Crystal & System & Functional & Remark & 0 K bond dissociation energy [eV] \\
\hline
gas-phase dissociation toluene → C7H7 (SMILES Cc1[c]cccc1) + H & - & CCSD(T)//ωB97X-D3(BJ) & not checked against measurements & 4.79 \\
gas-phase dissociation Ge(OH)(dmap) → Ge(OH) + dmap & dmap: 1-dimethylamino-2-propoxo & B2GP-PLYP-D3(BJ)//ωB97X-D3(BJ) & not checked against measurements & 4.66 \\
gas-phase dissociation AlF3(NCMe) → AlF2(NCMe) + F & NCMe: acetonitrile & CCSD(T)//ωB97X-D3(BJ) & not checked against measurements & 7.22 \\
gas-phase dissociation Al(OiPr)3 → Al(OiPr)2 + OiPr & - & ωB97M-V//ωB97X-D3(BJ) & not checked against measurements & 5.09 \\
unimolecular gas-phase decomposition of W(CO)$_{5}$(PH$_{3}$) to W(CO)$_{5}$ + PH$_{3}$ & - & PBE0-D3(BJ)//ωB97X-D3(BJ) & not checked against measurements & 1.74 \\
gas-phase dissociation BCl2(OEt) → BCl2 + OEt & - & ωB97M-V//ωB97X-D3(BJ) & not checked against measurements; a structure keeps a stray imaginary mode & 5.85 \\
reaction SiCl$_{3}$(NSi$_{2}$H$_{6}$)(g) → SiCl$_{2}$(NSi$_{2}$H$_{6}$)(g) + Cl(g) & - & B2GP-PLYP-D3(BJ)//ωB97X-D3(BJ) & not checked against measurements & 4.72 \\
gas-phase dissociation CuCl(CNMe) → Cu(CNMe) + Cl & CNMe: methyl isocyanide & B2GP-PLYP-D3(BJ)//ωB97X-D3(BJ) & not checked against measurements & 5.29 \\
unimolecular gas-phase decomposition of Ir(SiH$_{3}$)(CO) to Ir(SiH$_{3}$) + CO & - & B2GP-PLYP-D3(BJ)//ωB97X-D3(BJ) & not checked against measurements; includes a large, rough spin-orbit shift & 2.81 \\
gas-phase dissociation Si(O)MeCl → SiOCl + CH3 & - & CCSD(T)//ωB97X-D3(BJ) & not checked against measurements & 3.65 \\
reaction Si(SiCl$_{3}$)(g) → Si(g) + SiCl$_{3}$(g) & - & r2SCAN-D4//ωB97X-D3(BJ) & not checked against measurements & 2.71 \\
unimolecular gas-phase decomposition of GeH$_{2}$(OH) to GeH$_{2}$ + OH & - & CCSD(T)//ωB97X-D3(BJ) & not checked against measurements & 3.15 \\
unimolecular gas-phase decomposition of Ru(CO)$_{3}$(OH$_{2}$) to Ru(CO)$_{2}$(OH$_{2}$) + CO & - & r2SCAN-D4//ωB97X-D3(BJ) & not checked against measurements & 1.82 \\
gas-phase dissociation AsCl2(OEt) → AsCl2 + OEt & - & r2SCAN-D4//ωB97X-D3(BJ) & not checked against measurements; a structure keeps a stray imaginary mode & 2.97 \\
unimolecular gas-phase decomposition of Ir(CO)(PH$_{3}$) to Ir(CO) + PH$_{3}$ & - & PBE0-D3(BJ)//ωB97X-D3(BJ) & not checked against measurements & 1.86 \\
the gas-phase dissociation InMe(SiH3) → InMe + SiH3 & - & r2SCAN-D4//ωB97X-D3(BJ) & not checked against measurements & 1.13 \\
reaction RuOF(g) → RuF(g) + O(g) & - & CCSD(T)//ωB97X-D3(BJ) & not checked against measurements; some of this molecule's thresholds have a large triples correction; a ground state's spin is unsure & 5.41 \\
the gas-phase dissociation AlCl2(OiPr) → AlCl2 + OiPr & - & CCSD(T)//ωB97X-D3(BJ) & not checked against measurements & 5.01 \\
gas-phase dissociation Ti(NMe2) → Ti + NMe2 & - & r2SCAN-D4//ωB97X-D3(BJ) & not checked against measurements; a ground state's spin is unsure & 3.47 \\
gas-phase dissociation Sn(OtBu)4 → Sn(OtBu)3 + OtBu & - & r2SCAN-D4//ωB97X-D3(BJ) & not checked against measurements & 3.05 \\
gas-phase dissociation SnH2(NMe2) → SnH2 + NMe2 & - & PBE0-D3(BJ)//ωB97X-D3(BJ) & not checked against measurements & 1.59 \\
reaction SiCl$_{2}$(OH)$_{2}$(g) → SiCl(OH)$_{2}$(g) + Cl(g) & - & r2SCAN-D4//ωB97X-D3(BJ) & not checked against measurements & 4.79 \\
gas-phase NbCl homolysis to Nb and Cl & - & B2GP-PLYP-D3(BJ)//ωB97X-D3(BJ) & not checked against measurements & 4.58 \\
reaction C$_{2}$H$_{5}$F(g) → C$_{2}$H$_{5}$(g) + F(g) & parent molecule: fluoroethane & ωB97M-V//ωB97X-D3(BJ) & not checked against measurements & 4.83 \\